Calculated properties

Formula & Method & Spacing [Å] \\
\hline
Rh(001) on MgSiN$_{2}$(100) (β-NaFeO2 type) & r²SCAN+rVV10 & 1.69 \\
Os(0001) on Si-terminated La$_{2}$SiO$_{5}$(010) (X1 oxyorthosilicate type) & r²SCAN+rVV10 & 2.07 \\
Al$_{3}$Sc(111) on RuB$_{2}$(110) (ruthenium diboride type) & r²SCAN+rVV10 & 1.80 \\
Co(0001) on Sn-terminated SrSnO$_{3}$(010) (orthorhombic perovskite type) & r²SCAN+rVV10 & 1.45 \\
Co(0001) on Li$_{2}$O(111) (antifluorite type) & r²SCAN+rVV10 & 2.52 \\
Pb(111) on HfSiO$_{4}$(100) (zircon type) & r²SCAN+rVV10 & 2.41 \\
Ag(111) on YF$_{3}$(111) (β-YF3 type) & r²SCAN+rVV10 & 2.18 \\
Pt(111) on BeAl$_{2}$O$_{4}$(100) (olivine type) & r²SCAN+rVV10 & 2.09 \\